Simulation summary

r2SCAN+rVV10 with HSE06 band edges run on Ia-3 Lu2O3 (110) contacted by R-3m Pt2Te3 (0001) (remark: this method failed a lab check: a barrier's change between two metals on one substrate) finished: Schottky barrier height for electrons = 3.73 eV, Schottky barrier height for holes = 1.99 eV
r2SCAN+rVV10 with HSE06 band edges run on Ama2 Sr2GeSe4 (100) contacted by P6/mmm LaCu2 (0001) (remark: this method failed a lab check: a barrier's change between two metals on one substrate) finished: Schottky barrier height for electrons = 0.173 eV, Schottky barrier height for holes = 2.46 eV
r2SCAN+rVV10 run on Fm-3m Al(111) on Cmcm La3TaO7(110), fit 4 (remark: this method failed a lab check: work of separation) finished: interfacial work of separation = 1.02 J m-2
r2SCAN+rVV10 run on CaFI/SnS2 heterobilayer finished: areal binding energy = 10.5 meV/Å², van der Waals gap = 3.66 Å, interface dipole potential step = -0.0454 eV
r2SCAN+rVV10 run on P4/nmm LaSF(001) on F-43m InP(100), fit 2 finished: interfacial work of separation = 1.09 J m-2, shortest distance across the interface = 2.76 Å, interfacial dipole energy = -0.0216 eV
r2SCAN+rVV10 run on Fm-3m TiN(100) on Fm-3m Rb2O(100) finished: shortest distance across the interface = 3.39 Å, interfacial dipole energy = 1.35 eV
a dielectric-dependent hybrid + spin-orbit coupling run on interface of β-Al0.5In0.25Ga1.25O3 with β-Al0.5Ga1.5O3, strained to β-Ga2O3 (010) (remark: this method failed a lab check: barrier for holes) finished: valence band offset of β-Al0.5In0.25Ga1.25O3 with respect to β-Al0.5Ga1.5O3 = 0.0342 eV
r2SCAN+rVV10 with HSE06 band edges run on I4/mcm Mo5Si3(110) on I-42m Cu2CdSiTe4(110) (remark: this method failed a lab check: a barrier's change between two metals on one substrate) finished: Schottky barrier height for electrons = 0.690 eV, Schottky barrier height for holes = 0.450 eV